DFT results

compound, system, theory, remark, optical effective mass of holes m*_opt [m_0], intraband plasma frequency [eV]
vanadium-doped 2H-MoSe2 (P63/mmc) at a doping level of 6.7×10²⁰ atoms/cm³ (4.17% Mo-site substitution), "layered crystal in bulk form, neutral dopant superlattice, r2SCAN+rVV10 cell parameters of the undoped host, SOC excluded", TASK on r2SCAN+rVV10 geometries, the same calculation in HSE06 missed its lab check; the sampled k-points may miss some valleys, 1.06, 0.934
heavily doped BAs (F-43m) with 1.56% substitution of As by Si ([Si] = 5.7×10²⁰ cm⁻³), "periodically repeated neutral dopants, lattice constants fixed at the undoped r2SCAN values, no SOC", TASK on r2SCAN geometries, the same calculation in HSE06 missed its lab check, 0.297, 1.63
heavily doped AlP (F-43m) with 3.12% substitution of Al by Mg ([Mg] = 7.6×10²⁰ cm⁻³), "periodically repeated neutral dopants, lattice constants fixed at the undoped r2SCAN values, no SOC", LAK on r2SCAN geometries, the same calculation in HSE06 missed its lab check, 0.729, 1.20
Fd-3m Si_(1−x)In_x with x = 0.781% (3.9×10²⁰ substitutional In atoms per cm³), "periodically repeated neutral dopants, lattice constants fixed at the undoped r2SCAN values, no SOC", TASK on r2SCAN geometries, the same calculation in HSE06 missed its lab check, 0.348, 1.24
"1.4×10²¹ cm⁻³ Mg-doped InAlP2 (P-4m2 host, Al-site dopant fraction 12.5%)", "ordered alloy, periodic dopants in charge state q = 0, undoped lattice parameters from r2SCAN, w/o SOC", LAK on r2SCAN geometries, the same calculation in HSE06 missed its lab check, 0.769, 1.56
heavily doped AlSb (F-43m) with 1.56% substitution of Al by Zn ([Zn] = 2.7×10²⁰ cm⁻³), "periodic impurity array (q = 0), undoped r2SCAN+rVV10 latt. params., w/o SOC", r2SCAN, the same calculation in HSE06 missed its lab check, 0.411, 0.947
heavily doped AlP (F-43m) with 3.12% substitution of P by C ([C] = 7.6×10²⁰ cm⁻³), "periodically repeated neutral dopants, lattice constants fixed at the undoped r2SCAN values, no SOC", HSE06 on r2SCAN geometries, this method missed its lab check, 0.621, 1.30
GaP (F-43m) with a substitutional zinc concentration of 1.5×10²¹ cm⁻³ (6.25% of the gallium sublattice), "periodically repeated neutral dopants, lattice constants fixed at the undoped r2SCAN values, no SOC", TASK on r2SCAN geometries, the same calculation in HSE06 missed its lab check, 0.468, 2.13